fluorinated (1̄11) surface of monoclinic HfO₂ with 18.3 F atoms per nm², surface Hf atom (bonded to 3 O and 4 F, and to S of the adsorbate; 2.1 Å below the adsorbate-free surface's top heavy atom) beside intact adsorbed MeSH, surface coverage 0.76 nm⁻² by PBEsol ΔSCF on r²SCAN+rVV10 geometries (remark: its lab check passed, but had no case like this; the surface is metastable, as it has a lower form; its calibration, in a metal, may not carry over; a bond of the surface opens; less sure for a transition metal in a compound) => Hf 4f7/2 BE (vs. E_vac of the adsorbate-free surface, one-point calibration to experiment) 24.14 eV